DFT results

1. Ta₆VFe [Pmmm, no. 47]: DFT (r2SCAN) crystal density 14.94 g/cc, average nearest-neighbor distance 2.746 Å
2. barium platinate [P6₃/mmc, no. 194]: DFT (r2SCAN) crystal density 8.251 g/cc, average nearest-neighbor distance 2.195 Å, a 5.675 Å, c lattice constant 5.491 Å, mean bond length between the Pt site and its 6 nearest neighbours 2.033 Å
3. BaLaTi2C5 [P4/mmm]: DFT (r2SCAN) crystal density 5.019 g/cc, average nearest-neighbor distance 2.240 Å, a 4.132 Å, c lattice constant 8.371 Å, mean bond length between the C site and its 2 nearest neighbours 2.089 Å
4. C₁₈H₁₀Cl₂Sb₂O₄ [P2₁/c, no. 14]: r²SCAN+D3(BJ) crystal density 2.379 g/cc, average nearest-neighbor distance 1.246 Å, a 14.99 Å, unit-cell edge length b 3.440 Å, c lattice constant 17.85 Å, cell angle beta (conventional cell) 113.5 deg
5. CuSnGeO5 [C2/c]: DFT (r2SCAN) crystal density 5.815 g/cc, average nearest-neighbor distance 1.829 Å, a 6.075 Å, unit-cell edge length b 9.121 Å, c lattice constant 7.459 Å, cell angle beta (conventional cell) 112.3 deg
6. BeHg₃STe₃ [Amm2, no. 38]: DFT (r2SCAN) crystal density 7.194 g/cc, average nearest-neighbor distance 2.525 Å, a 4.358 Å, unit-cell edge length b 8.744 Å, c lattice constant 12.43 Å, mean bond length between the Be site and its 4 nearest neighbours 2.495 Å
7. lanthanum monogermanide [P6₃/mmc, no. 194], started as wurtzite: DFT (r2SCAN) crystal density 4.676 g/cc, average nearest-neighbor distance 3.000 Å, a 5.378 Å, c lattice constant 6.000 Å, smallest separation between any lanthanum atom and another atom 3.000 Å
8. Co₄SiGe [Pmc2₁, no. 26]: DFT-PBEsol crystal density 8.729 g/cc, average nearest-neighbor distance 2.305 Å, a 3.713 Å, unit-cell edge length b 7.058 Å, c lattice constant 4.884 Å, mean bond length between the Co site and its 13 nearest neighbours 2.521 Å
9. Ga₂TeSe [P3m1, no. 156], P3m1 order with 33% unlike pairs: HSE06+D3 crystal density 5.140 g/cc, average nearest-neighbor distance 2.506 Å, a 3.924 Å, c lattice constant 33.53 Å
10. Na₂ScAsSe₂S₂ [P2/m, no. 10]: hybrid DFT (HSE06) crystal density 3.733 g/cc, average nearest-neighbor distance 2.694 Å, a 6.658 Å, unit-cell edge length b 3.829 Å, c lattice constant 7.112 Å, cell angle beta (conventional cell) 107.9 deg
11. SrPdBr₆ [R3̄m, no. 166]: DFT (r2SCAN) crystal density 4.088 g/cc, average nearest-neighbor distance 2.572 Å, a 11.22 Å, c lattice constant 7.530 Å, average distance from the Br site to its first coordination shell 2.498 Å
12. Sc6Zn5Si [Cmmm]: DFT (r2SCAN) crystal density 4.724 g/cc, average nearest-neighbor distance 2.826 Å, a 4.692 Å, unit-cell edge length b 14.13 Å, c lattice constant 6.624 Å, mean bond length between the Si site and its 14 nearest neighbours 3.082 Å
13. scandium(III) oxide [Pbcn, no. 60]: DFT (r2SCAN) crystal density 4.019 g/cc, average nearest-neighbor distance 2.073 Å, a 7.758 Å, unit-cell edge length b 5.346 Å, c lattice constant 5.496 Å, mean bond length between the Sc site and its 6 nearest neighbours 2.140 Å; vs measured: Sc2O3 (Ia-3): density 3.864 g/cm³ (powder, given as specific gravity)
14. Mo₂Ir [Cmcm, no. 63]: DFT-PBEsol crystal density 14.30 g/cc, average nearest-neighbor distance 2.680 Å, a 2.779 Å, unit-cell edge length b 14.50 Å, c lattice constant 4.430 Å, mean bond length between the Mo site and its 12 nearest neighbours 2.769 Å
15. In₂Al₃As₄Bi [I4̄m2, no. 119]: hybrid DFT (HSE06) crystal density 5.104 g/cc, average nearest-neighbor distance 2.542 Å, a 4.219 Å, c lattice constant 29.94 Å, mean bond length between the Bi site and its 4 nearest neighbours 2.687 Å
16. Ta₂Re₂S₇Te [P3m1, no. 156]: r²SCAN+D3(BJ) crystal density 7.748 g/cc, average nearest-neighbor distance 2.451 Å, a 3.300 Å, c lattice constant 24.68 Å, mean bond length between the Re site and its 6 nearest neighbours 2.475 Å